Relaxed structures from a DFT study of Ir at the Σ5 (310)[001] symmetric tilt grain boundary in bcc Mo

They can include metastable forms and reference structures, such as a clean host or a free molecule. Learned potentials proposed many of the starting structures, and made any amorphous part.

A slab (IrMo130), relaxed in r2SCAN with the first 15 atoms held:
131
Lattice="7.8769 4.9818 0 -7.8769 4.9818 0 0 0 37.72" pbc="T T F"
Mo -1.161 1.522 17.173
Mo 1.989 1.522 17.173
Mo -2.737 6.504 17.173
Mo 0.414 6.504 17.173
Mo 3.565 6.504 17.173
Mo -4.721 4.457 18.357
Mo -1.57 4.457 18.357
Mo 1.581 4.457 18.357
Mo 4.732 4.457 18.357
Mo 0.005 9.439 18.357
Mo -1.973 1.498 19.564
Mo 1.178 1.498 19.564
Mo -3.548 6.48 19.564
Mo -0.397 6.48 19.564
Mo 2.754 6.48 19.564
Mo -2.822 3.407 6.493
Mo 0.329 3.407 6.493
Mo 3.48 3.407 6.492
Mo -1.246 8.389 6.492
Mo 1.904 8.389 6.493
Mo -1.25 1.571 7.282
Mo 1.901 1.571 7.282
Mo -2.825 6.553 7.282
Mo 0.326 6.552 7.282
Mo 3.476 6.552 7.282
Mo -4.402 4.505 8.245
Mo -1.251 4.505 8.246
Mo 1.9 4.505 8.245
Mo 5.051 4.505 8.245
Mo 0.324 9.486 8.245
Mo -2.823 2.498 9.289
Mo 0.327 2.498 9.289
Mo 3.478 2.498 9.289
Mo -1.248 7.48 9.289
Mo 1.903 7.48 9.289
Mo -5.976 5.486 10.256
Mo -2.825 5.486 10.256
Mo 0.326 5.486 10.256
Mo 3.477 5.486 10.256
Mo 6.628 5.486 10.256
Mo -4.398 3.505 11.27
Mo -1.247 3.505 11.27
Mo 1.903 3.505 11.27
Mo 5.054 3.505 11.27
Mo 0.328 8.486 11.27
Mo 0.322 1.515 12.265
Mo -4.405 6.497 12.265
Mo -1.254 6.497 12.265
Mo 1.897 6.497 12.265
Mo 5.048 6.497 12.264
Mo -5.98 4.505 13.257
Mo -2.83 4.505 13.257
Mo 0.321 4.505 13.257
Mo 3.472 4.505 13.257
Mo 6.623 4.505 13.257
Mo -1.252 2.519 14.249
Mo 1.899 2.519 14.248
Mo -2.827 7.501 14.248
Mo 0.324 7.501 14.249
Mo 3.474 7.501 14.249
Mo 0.328 0.511 15.247
Mo -4.398 5.492 15.247
Mo -1.247 5.492 15.247
Mo 1.904 5.492 15.247
Mo 5.055 5.492 15.247
Mo -2.84 3.52 16.249
Mo 0.311 3.52 16.249
Mo 3.462 3.52 16.249
Mo -1.265 8.501 16.249
Mo 1.886 8.501 16.249
Mo -3.457 3.494 20.47
Mo -0.306 3.494 20.467
Mo 2.845 3.494 20.468
Mo -1.88 8.476 20.471
Mo 1.27 8.475 20.467
Mo -0.32 0.481 21.473
Mo -5.047 5.463 21.473
Mo -1.895 5.463 21.472
Mo 1.255 5.463 21.477
Mo 4.406 5.462 21.472
Mo -1.889 2.494 22.482
Mo 1.262 2.495 22.486
Mo -3.464 7.476 22.482
Mo -0.313 7.476 22.485
Mo 2.836 7.476 22.485
Mo -6.612 4.48 23.461
Mo -3.46 4.481 23.466
Mo -0.309 4.479 23.461
Mo 2.841 4.48 23.462
Mo 5.992 4.481 23.467
Mo -0.31 1.49 24.46
Mo -5.038 6.472 24.46
Mo -1.889 6.469 24.452
Mo 1.264 6.475 24.467
Mo 4.418 6.469 24.452
Mo -5.046 3.488 25.465
Mo -1.896 3.487 25.455
Mo 1.257 3.489 25.468
Mo 4.41 3.487 25.455
Mo -0.316 8.47 25.465
Mo -6.619 5.472 26.453
Mo -3.465 5.477 26.456
Mo -0.316 5.476 26.451
Mo 2.831 5.476 26.452
Mo 5.98 5.478 26.457
Mo -3.468 2.473 27.443
Mo -1.886 7.454 27.443
Mo -0.317 2.482 27.47
Mo 2.841 2.483 27.47
Mo 1.262 7.46 27.48
Mo -5.04 4.473 28.444
Mo -1.896 4.474 28.413
Mo 1.262 4.474 28.45
Mo 4.419 4.475 28.413
Mo -0.313 9.455 28.444
Mo 1.261 1.48 29.426
Mo -1.896 1.501 29.467
Mo -3.459 6.483 29.466
Mo -0.315 6.466 29.474
Mo 2.836 6.466 29.474
Mo -3.473 3.527 30.417
Mo -1.892 8.509 30.415
Mo 2.892 3.549 30.496
Mo -0.378 3.55 30.494
Mo 1.255 8.539 30.484
Mo -1.923 5.374 31.24
Mo 1.258 5.399 31.246
Mo 4.441 5.372 31.24
Mo -0.326 0.407 31.283
Mo -5.033 5.391 31.281
Ir 1.256 2.375 32.02

A slab (IrMo129), relaxed in r2SCAN with the first 15 atoms held:
130
Lattice="7.8769 4.9818 0 -7.8769 4.9818 0 0 0 37.72" pbc="T T F"
Mo -1.161 1.522 17.173
Mo 1.989 1.522 17.173
Mo -2.737 6.504 17.173
Mo 0.414 6.504 17.173
Mo 3.565 6.504 17.173
Mo -4.721 4.457 18.357
Mo -1.57 4.457 18.357
Mo 1.581 4.457 18.357
Mo 4.732 4.457 18.357
Mo 0.005 9.439 18.357
Mo -1.973 1.498 19.564
Mo 1.178 1.498 19.564
Mo -3.548 6.48 19.564
Mo -0.397 6.48 19.564
Mo 2.754 6.48 19.564
Mo -2.937 3.417 6.51
Mo 0.315 3.391 6.494
Mo 3.487 3.391 6.493
Mo -1.141 8.397 6.509
Ir 1.898 8.377 6.626
Mo 1.9 1.508 7.255
Mo -1.271 1.564 7.293
Mo -2.812 6.547 7.294
Mo 0.285 6.456 7.296
Mo 3.508 6.458 7.299
Mo -1.27 4.481 8.239
Mo 1.898 4.478 8.24
Mo 5.063 4.481 8.239
Mo -4.363 4.56 8.286
Mo 0.28 9.541 8.285
Mo 1.9 7.475 9.245
Mo -2.84 2.49 9.293
Mo 0.324 2.503 9.287
Mo 3.475 2.504 9.287
Mo -1.237 7.471 9.293
Mo -5.977 5.492 10.257
Mo -2.815 5.488 10.27
Mo 0.328 5.487 10.256
Mo 3.472 5.488 10.257
Mo 6.615 5.488 10.269
Mo -4.407 3.504 11.266
Mo -1.253 3.505 11.274
Mo 1.901 3.503 11.27
Mo 5.056 3.506 11.274
Mo 0.333 8.485 11.266
Mo 0.319 1.512 12.264
Mo -4.407 6.495 12.264
Mo -1.256 6.495 12.27
Mo 1.895 6.497 12.253
Mo 5.045 6.496 12.269
Mo -5.981 4.502 13.258
Mo -2.83 4.504 13.261
Mo 0.321 4.501 13.257
Mo 3.47 4.501 13.258
Mo 6.621 4.504 13.261
Mo 0.323 7.497 14.248
Mo 3.473 7.498 14.248
Mo -1.253 2.518 14.251
Mo 1.899 2.518 14.252
Mo -2.827 7.5 14.25
Mo 0.328 0.509 15.247
Mo -4.398 5.491 15.248
Mo 1.904 5.492 15.244
Mo -1.247 5.491 15.251
Mo 5.054 5.491 15.251
Mo -2.842 3.518 16.25
Mo 0.31 3.519 16.249
Mo 3.461 3.519 16.25
Mo 1.885 8.501 16.25
Mo -1.264 8.5 16.25
Mo -3.456 3.493 20.467
Mo -0.305 3.493 20.467
Mo 2.845 3.493 20.467
Mo -1.88 8.475 20.467
Mo 1.27 8.475 20.467
Mo -0.319 0.48 21.474
Mo -5.045 5.462 21.474
Mo -1.895 5.462 21.474
Mo 1.256 5.462 21.473
Mo 4.407 5.462 21.473
Mo -1.888 2.493 22.485
Mo 1.263 2.493 22.485
Mo -3.464 7.475 22.485
Mo -0.313 7.475 22.485
Mo 2.838 7.475 22.485
Mo -6.61 4.478 23.461
Mo -3.459 4.478 23.461
Mo -0.309 4.478 23.461
Mo 2.842 4.478 23.461
Mo 5.993 4.478 23.461
Mo -0.309 1.487 24.459
Mo -5.035 6.469 24.459
Mo -1.885 6.469 24.459
Mo 1.266 6.469 24.459
Mo 4.417 6.469 24.459
Mo -5.042 3.484 25.462
Mo -1.892 3.484 25.462
Mo 1.259 3.484 25.462
Mo 4.41 3.484 25.462
Mo -0.316 8.466 25.462
Mo -6.617 5.47 26.452
Mo -3.466 5.47 26.452
Mo -0.316 5.47 26.452
Mo 2.835 5.47 26.452
Mo 5.986 5.47 26.452
Mo -3.462 2.47 27.462
Mo -0.311 2.47 27.462
Mo 2.84 2.47 27.462
Mo -1.886 7.452 27.462
Mo 1.265 7.452 27.462
Mo -5.036 4.465 28.43
Mo -1.886 4.465 28.43
Mo 1.265 4.465 28.43
Mo 4.416 4.465 28.43
Mo -0.31 9.447 28.43
Mo -1.886 1.49 29.476
Mo 1.265 1.49 29.476
Mo -3.462 6.472 29.476
Mo -0.311 6.472 29.476
Mo 2.84 6.472 29.476
Mo -3.467 3.537 30.438
Mo -0.316 3.537 30.437
Mo 2.835 3.537 30.438
Mo -1.891 8.519 30.437
Mo 1.26 8.519 30.438
Mo -0.311 0.392 31.228
Mo -5.037 5.374 31.228
Mo -1.887 5.374 31.228
Mo 1.264 5.374 31.228
Mo 4.415 5.374 31.228

A slab (IrMo129), relaxed in r2SCAN with the first 15 atoms held:
130
Lattice="7.8769 4.9818 0 -7.8769 4.9818 0 0 0 37.72" pbc="T T F"
Mo -1.161 1.522 17.173
Mo 1.989 1.522 17.173
Mo -2.737 6.504 17.173
Mo 0.414 6.504 17.173
Mo 3.565 6.504 17.173
Mo -4.721 4.457 18.357
Mo -1.57 4.457 18.357
Mo 1.581 4.457 18.357
Mo 4.732 4.457 18.357
Mo 0.005 9.439 18.357
Mo -1.973 1.498 19.564
Mo 1.178 1.498 19.564
Mo -3.548 6.48 19.564
Mo -0.397 6.48 19.564
Mo 2.754 6.48 19.564
Mo -2.824 3.408 6.493
Mo 0.327 3.408 6.493
Mo 3.478 3.408 6.493
Mo -1.248 8.39 6.493
Mo 1.903 8.39 6.493
Mo -1.252 1.572 7.282
Mo 1.899 1.572 7.282
Mo -2.827 6.553 7.282
Mo 0.324 6.553 7.282
Mo 3.475 6.553 7.282
Mo -4.404 4.506 8.246
Mo -1.253 4.506 8.246
Mo 1.898 4.506 8.246
Mo 5.049 4.506 8.246
Mo 0.323 9.488 8.246
Mo -2.825 2.499 9.29
Mo 0.325 2.499 9.29
Mo 3.476 2.499 9.29
Mo -1.25 7.481 9.29
Mo 1.901 7.481 9.29
Mo -5.977 5.487 10.257
Mo -2.826 5.487 10.257
Mo 0.324 5.487 10.257
Mo 3.475 5.487 10.257
Mo 6.626 5.487 10.257
Mo -4.399 3.505 11.271
Mo -1.249 3.505 11.271
Mo 1.902 3.505 11.271
Mo 5.053 3.505 11.271
Mo 0.327 8.487 11.271
Mo 0.32 1.516 12.265
Mo -4.406 6.497 12.265
Mo -1.255 6.497 12.265
Mo 1.896 6.497 12.265
Mo 5.046 6.497 12.265
Mo -5.982 4.506 13.257
Mo -2.831 4.506 13.257
Mo 0.32 4.506 13.257
Mo 3.471 4.506 13.258
Mo 6.621 4.506 13.257
Mo -1.253 2.52 14.249
Mo 1.898 2.52 14.249
Mo -2.828 7.502 14.249
Mo 0.323 7.502 14.249
Mo 3.473 7.502 14.249
Mo 0.327 0.511 15.247
Mo -4.399 5.493 15.247
Mo -1.248 5.493 15.247
Mo 1.903 5.493 15.247
Mo 5.054 5.493 15.247
Mo -2.841 3.52 16.249
Mo 0.31 3.52 16.249
Mo 3.461 3.52 16.249
Mo -1.266 8.502 16.249
Mo 1.885 8.502 16.249
Mo -3.455 3.493 20.468
Mo -0.305 3.493 20.467
Mo 2.846 3.492 20.467
Mo -1.881 8.473 20.466
Mo 1.269 8.474 20.468
Mo -0.32 0.479 21.475
Mo -5.045 5.46 21.474
Mo -1.894 5.462 21.478
Mo 1.257 5.459 21.474
Mo 4.408 5.461 21.475
Mo -1.887 2.491 22.485
Mo 1.264 2.491 22.482
Mo -3.462 7.473 22.486
Mo -0.312 7.473 22.486
Mo 2.839 7.473 22.482
Mo -6.607 4.476 23.46
Mo -3.456 4.475 23.463
Mo -0.309 4.475 23.463
Mo 2.842 4.476 23.46
Mo 5.995 4.475 23.457
Mo -0.31 1.484 24.462
Mo -5.033 6.465 24.456
Mo -1.883 6.47 24.473
Mo 1.267 6.466 24.456
Mo 4.421 6.465 24.462
Mo -5.043 3.481 25.453
Mo -1.89 3.483 25.459
Mo 1.264 3.481 25.453
Mo 4.413 3.481 25.468
Mo -0.316 8.463 25.468
Mo -6.604 5.474 26.446
Mo 2.826 5.474 26.445
Mo -3.462 5.468 26.46
Mo -0.315 5.468 26.46
Mo 5.988 5.467 26.457
Mo -3.461 2.47 27.459
Mo -0.306 2.47 27.459
Mo 2.85 2.469 27.45
Mo -1.884 7.46 27.48
Mo 1.26 7.451 27.451
Mo -5.054 4.44 28.421
Mo 1.288 4.439 28.421
Mo -1.882 4.453 28.441
Mo 4.392 4.467 28.422
Mo -0.283 9.449 28.423
Mo -1.883 1.467 29.478
Mo 1.276 1.497 29.479
Mo -3.472 6.43 29.492
Mo -0.294 6.431 29.492
Mo 2.834 6.479 29.477
Ir -1.888 8.468 30.329
Mo -3.457 3.518 30.447
Mo -0.317 3.521 30.448
Mo 2.887 3.534 30.413
Mo 1.214 8.517 30.416
Mo -0.263 0.526 31.207
Mo -5.037 5.349 31.223
Mo 1.272 5.349 31.221
Mo -1.884 5.487 31.213
Mo 4.374 5.515 31.206
